DFT results

crystal, symmetry, system, functional, remark, result
In₂GaP₂Sb, Imm2, "(010) facet, film thickness 12.5 Å", HSE06, -, electron affinity 3.59 eV
Si3GeS4, C2, -, HSE06+D3, -, volume 24.9 Å³/atom
ZrPd₅In₄, P4/mmm, "(110) facet, film thickness 7.1 Å", PET-OMat-S (machine-learned potential), -, surface energy 0.81 J/m2
Mo₂AsS₂, P1̄, -, r2SCAN, -, lattice constant a 3.200 Å; lattice constant b 6.324 Å; lattice constant c 8.764 Å
FeNi₂InC, P4/mmm, "neutral carbon vacancy (VC), pure-element reservoirs, 30-atom supercell", PET-OMat-S (machine-learned potential), not the ground state, formation energy 0.16 eV
Cs₂GeCl₄Br₂, I4/mmm, -, AM05, without LO-TO splitting, highest zone-center phonon frequency 293 cm-1
LaPd₄Al₂, I4/mmm, -, rSCAN, doubtful: it includes the strain energy of another functional's geometry, formation energy -0.88 eV/atom
Rb₂NbCl₄Br₂, I4/mmm, -, r2SCAN, -, lattice constant a 7.219 Å; lattice constant c 10.35 Å; density 3.482 g/cm³; mean distance to the nearest neighbour 2.716 Å; mean distance from Rb to its 12 nearest neighbours 3.628 Å
C54-TiSi₂, -, -, PBEsol+DMFT, -, largest lasting moment of a d shell in the paramagnet 0.079 μB; largest instantaneous moment of a d shell 1.637 μB; mass enhancement of the quasiparticles 1.095
MnPdAl₂, P4/mmm, "(110) facet, film thickness 6.0 Å", PBEsol, -, theoretical band gap 0.00 eV
InGa₅Te₄S₂, Cm, "atomically thin sheet, 1-layer", r²SCAN+D4, doubtful, electron affinity 3.71 eV
BaAl2Ti2O8, P-3, -, PBEsol, doubtful, mean electron effective mass 5.15 m_e